transition-state theory on ωB97M(2)//PBE0-D3(BJ) predicts that the gas-phase reaction La(NiPr2)3 → LaH(NiPr2)2 + iPrN=CMe2 (remark: not checked against measurements; the saddle lies below the separated products) has a log10 k∞ (s⁻¹) at 200 °C of 0.8, a log10 k∞ (s⁻¹) at 300 °C of 4.4 and a log10 k∞ (s⁻¹) at 400 °C of 5.9.
transition-state theory on ωB97M-V//PBE0-D3(BJ) predicts that the gas-phase reaction GaCl2(StBu) → GaCl2(SH) + Me2C=CH2 (remark: not checked against measurements) has a log10 k∞ (s⁻¹) at 200 °C of -7.6, a log10 k∞ (s⁻¹) at 300 °C of -3.7 and a log10 k∞ (s⁻¹) at 400 °C of -1.0.
transition-state theory on ωB97M-V//PBE0-D3(BJ) predicts that the gas-phase reaction B(tBu)Cl2 → BHCl2 + Me2C=CH2 (remark: not checked against measurements) has a log10 k∞ (s⁻¹) at 200 °C of -6.4, a log10 k∞ (s⁻¹) at 300 °C of -3.1 and a log10 k∞ (s⁻¹) at 400 °C of -0.8.
transition-state theory on PBE0-D3(BJ) predicts that the gas-phase reaction Ta(NtBu)H(NEt2)2 → Ta(NtBu)(NEt2) + HNEt2 (remark: not checked against measurements; the saddle lies below the separated products) has a log10 k∞ (s⁻¹) at 200 °C of -16.7, a log10 k∞ (s⁻¹) at 300 °C of -10.3 and a log10 k∞ (s⁻¹) at 400 °C of -5.8.
transition-state theory on ωB97M-V//PBE0-D3(BJ) predicts that the gas-phase reaction AsH2(NEt2) → AsH + HNEt2 (remark: not checked against measurements; the products need a change of spin) has a log10 k∞ (s⁻¹) at 200 °C of -6.2, a log10 k∞ (s⁻¹) at 300 °C of -2.8 and a log10 k∞ (s⁻¹) at 400 °C of -0.4.
transition-state theory on PBE0-D3(BJ) predicts that the gas-phase reaction SiHMe(OEt)2 → SiH2Me(OEt) + MeCHO (remark: not checked against measurements) has a log10 k∞ (s⁻¹) at 200 °C of -16.7, a log10 k∞ (s⁻¹) at 300 °C of -11.5 and a log10 k∞ (s⁻¹) at 400 °C of -7.8.
transition-state theory on CCSD(T)//PBE0-D3(BJ) predicts that the gas-phase reaction Mo(OMe)5 → MoH(OMe)4 + HCHO (remark: not checked against measurements; the saddle lies below the separated products) has a log10 k∞ (s⁻¹) at 200 °C of -7.5, a log10 k∞ (s⁻¹) at 300 °C of -3.8 and a log10 k∞ (s⁻¹) at 400 °C of -1.3.
transition-state theory on PBE0-D3(BJ) predicts that the gas-phase reaction AlH2(OEt) → AlH2(OH) + C2H4 (remark: not checked against measurements) has a log10 k∞ (s⁻¹) at 200 °C of -16.1, a log10 k∞ (s⁻¹) at 300 °C of -10.9 and a log10 k∞ (s⁻¹) at 400 °C of -7.2.
transition-state theory on r2SCAN-D4//PBE0-D3(BJ) gives the gas-phase reaction GaMe2(NMe2) → GaHMe2 + MeN=CH2 (remark: not checked against measurements) a log10 k∞ (s⁻¹) at 200 °C of -3.5, a log10 k∞ (s⁻¹) at 300 °C of -0.5 and a log10 k∞ (s⁻¹) at 400 °C of 1.6.
transition-state theory on PBE0-D3(BJ) gives the gas-phase reaction Sn(vinyl)Cl3 → SnHCl3 + C2H2 (remark: not checked against measurements) a log10 k∞ (s⁻¹) at 200 °C of -25.9, a log10 k∞ (s⁻¹) at 300 °C of -19.0 and a log10 k∞ (s⁻¹) at 400 °C of -14.1.
transition-state theory on r2SCAN-D4//PBE0-D3(BJ) predicts that the gas-phase reaction ZrCl3(NHiPr) → ZrHCl3 + HN=CMe2 (remark: not checked against measurements; the saddle lies below the separated products) has a log10 k∞ (s⁻¹) at 200 °C of -5.0, a log10 k∞ (s⁻¹) at 300 °C of -0.8 and a log10 k∞ (s⁻¹) at 400 °C of 1.8.
transition-state theory on ωB97M(2)//PBE0-D3(BJ) gives the gas-phase reaction SiCl3(NHMe) → SiHCl3 + HN=CH2 (remark: not checked against measurements) a log10 k∞ (s⁻¹) at 200 °C of -25.3, a log10 k∞ (s⁻¹) at 300 °C of -18.7 and a log10 k∞ (s⁻¹) at 400 °C of -14.0.
transition-state theory on ωB97M-V//PBE0-D3(BJ) predicts that the gas-phase reaction SiH2(NEt2)2 → Si(NEt2)2 + H2 (remark: not checked against measurements) has a log10 k∞ (s⁻¹) at 200 °C of -19.9, a log10 k∞ (s⁻¹) at 300 °C of -14.1 and a log10 k∞ (s⁻¹) at 400 °C of -10.0.
transition-state theory on CCSD(T)//PBE0-D3(BJ) gives the gas-phase reaction Se(iBu)2 → SeH(iBu) + Me2C=CH2 (remark: not checked against measurements) a log10 k∞ (s⁻¹) at 200 °C of -16.7, a log10 k∞ (s⁻¹) at 300 °C of -11.2 and a log10 k∞ (s⁻¹) at 400 °C of -7.4.
transition-state theory on ωB97M(2)//PBE0-D3(BJ) gives the gas-phase reaction NbHF4 → NbF3 + HF (remark: not checked against measurements; the products need a change of spin) a log10 k∞ (s⁻¹) at 200 °C of -11.1, a log10 k∞ (s⁻¹) at 300 °C of -6.7 and a log10 k∞ (s⁻¹) at 400 °C of -3.7.
transition-state theory on r2SCAN-D4//PBE0-D3(BJ) predicts that the gas-phase reaction ZnMe(iPr) → ZnHMe + propene (remark: not checked against measurements) has a log10 k∞ (s⁻¹) at 200 °C of -6.2, a log10 k∞ (s⁻¹) at 300 °C of -2.7 and a log10 k∞ (s⁻¹) at 400 °C of -0.3.
transition-state theory on ωB97M-V gives the gas-phase reaction SiH3(GeH3) → SiH2 + GeH4 (remark: not checked against measurements; the saddle lies below the separated products) a log10 k∞ (s⁻¹) at 200 °C of -8.9, a log10 k∞ (s⁻¹) at 300 °C of -4.8 and a log10 k∞ (s⁻¹) at 400 °C of -2.1.
transition-state theory on PBE0-D3(BJ) predicts that the gas-phase reaction SiHMe(OEt)2 → SiHMe(OH)(OEt) + C2H4 (remark: not checked against measurements) has a log10 k∞ (s⁻¹) at 200 °C of -15.4, a log10 k∞ (s⁻¹) at 300 °C of -10.4 and a log10 k∞ (s⁻¹) at 400 °C of -6.8.
transition-state theory on ωB97M-V//PBE0-D3(BJ) gives the gas-phase reaction Zr(NMe2)3(OiPr) → Zr(NMe2)3(OH) + propene (remark: not checked against measurements) a log10 k∞ (s⁻¹) at 200 °C of -16.9, a log10 k∞ (s⁻¹) at 300 °C of -11.6 and a log10 k∞ (s⁻¹) at 400 °C of -7.8.
transition-state theory on ωB97M(2)//PBE0-D3(BJ) predicts that the gas-phase reaction AsH2(iBu) → AsH3 + Me2C=CH2 (remark: not checked against measurements) has a log10 k∞ (s⁻¹) at 200 °C of -16.6, a log10 k∞ (s⁻¹) at 300 °C of -11.3 and a log10 k∞ (s⁻¹) at 400 °C of -7.6.
transition-state theory on r2SCAN-D4//PBE0-D3(BJ) predicts that the gas-phase reaction SiCl3(NEtMe) → SiCl3(NHMe) + C2H4 (remark: not checked against measurements) has a log10 k∞ (s⁻¹) at 200 °C of -17.7, a log10 k∞ (s⁻¹) at 300 °C of -12.2 and a log10 k∞ (s⁻¹) at 400 °C of -8.3.
transition-state theory on ωB97M(2)//ωB97M-V gives the gas-phase reaction W(NtBu)2(OtBu)2 → W(NtBu)2(OH)(OtBu) + Me2C=CH2 (remark: not checked against measurements) a log10 k∞ (s⁻¹) at 200 °C of -10.9, a log10 k∞ (s⁻¹) at 300 °C of -6.5 and a log10 k∞ (s⁻¹) at 400 °C of -3.4.
transition-state theory on ωB97M(2)//PBE0-D3(BJ) gives the gas-phase reaction BCl2(NHiPr) → BHCl2 + HN=CMe2 (remark: not checked against measurements) a log10 k∞ (s⁻¹) at 200 °C of -12.0, a log10 k∞ (s⁻¹) at 300 °C of -7.6 and a log10 k∞ (s⁻¹) at 400 °C of -4.5.
transition-state theory on r2SCAN-D4//PBE0-D3(BJ) gives the gas-phase reaction B(vinyl)Cl2 → BHCl2 + C2H2 (remark: not checked against measurements) a log10 k∞ (s⁻¹) at 200 °C of -14.5, a log10 k∞ (s⁻¹) at 300 °C of -9.7 and a log10 k∞ (s⁻¹) at 400 °C of -6.2.
transition-state theory on r2SCAN-D4//PBE0-D3(BJ) gives the gas-phase reaction Hf(NEtMe)4 → HfH(NEtMe)3 + MeN=CHMe (remark: not checked against measurements; the saddle lies below the separated products) a log10 k∞ (s⁻¹) at 200 °C of -5.2, a log10 k∞ (s⁻¹) at 300 °C of -2.0 and a log10 k∞ (s⁻¹) at 400 °C of 0.3.
transition-state theory on ωB97M(2)//PBE0-D3(BJ) predicts that the gas-phase reaction InMe2(NEt2) → InMe2(NHEt) + C2H4 (remark: not checked against measurements) has a log10 k∞ (s⁻¹) at 200 °C of -15.9, a log10 k∞ (s⁻¹) at 300 °C of -10.7 and a log10 k∞ (s⁻¹) at 400 °C of -7.1.
transition-state theory on ωB97M-V//PBE0-D3(BJ) predicts that the gas-phase reaction AsH2(NMe2) → AsH + HNMe2 (remark: not checked against measurements; the products need a change of spin) has a log10 k∞ (s⁻¹) at 200 °C of -6.7, a log10 k∞ (s⁻¹) at 300 °C of -3.2 and a log10 k∞ (s⁻¹) at 400 °C of -0.7.
transition-state theory on CCSD(T)//PBE0-D3(BJ) gives the gas-phase reaction ZrCp2(NMe2)2 → ZrCp2H(NMe2) + MeN=CH2 (remark: not checked against measurements) a log10 k∞ (s⁻¹) at 200 °C of -9.4, a log10 k∞ (s⁻¹) at 300 °C of -5.5 and a log10 k∞ (s⁻¹) at 400 °C of -2.7.
transition-state theory on CCSD(T)//PBE0-D3(BJ) predicts that the gas-phase reaction Zn(NMe2)2 → ZnH(NMe2) + MeN=CH2 (remark: not checked against measurements) has a log10 k∞ (s⁻¹) at 200 °C of -5.8, a log10 k∞ (s⁻¹) at 300 °C of -2.3 and a log10 k∞ (s⁻¹) at 400 °C of 0.1.
transition-state theory on PBE0-D3(BJ) gives the gas-phase reaction TaH(OEt)4 → Ta(OEt)3 + EtOH (remark: not checked against measurements; the saddle lies below the separated products) a log10 k∞ (s⁻¹) at 200 °C of -12.2, a log10 k∞ (s⁻¹) at 300 °C of -7.7 and a log10 k∞ (s⁻¹) at 400 °C of -4.6.
transition-state theory on PBE0-D3(BJ) predicts that the gas-phase reaction AlCl2(OEt) → AlCl2(OH) + C2H4 (remark: not checked against measurements) has a log10 k∞ (s⁻¹) at 200 °C of -15.4, a log10 k∞ (s⁻¹) at 300 °C of -10.3 and a log10 k∞ (s⁻¹) at 400 °C of -6.8.
transition-state theory on ωB97M-V//PBE0-D3(BJ) predicts that the gas-phase reaction AlH2(SH) → AlH + H2S (remark: not checked against measurements) has a log10 k∞ (s⁻¹) at 200 °C of -17.9, a log10 k∞ (s⁻¹) at 300 °C of -12.4 and a log10 k∞ (s⁻¹) at 400 °C of -8.5.